{"compound": "orthorhombic Ca2Ag4Ga5", "space_group": "Immm, no. 71", "method": "r2SCAN meta-GGA", "reflectance at a wavelength of 450 nm [%]": 60, "reflectance at a wavelength of 550 nm [%]": 62, "reflectance at a wavelength of 633 nm [%]": 64, "reflectance at a wavelength of 650 nm [%]": 64}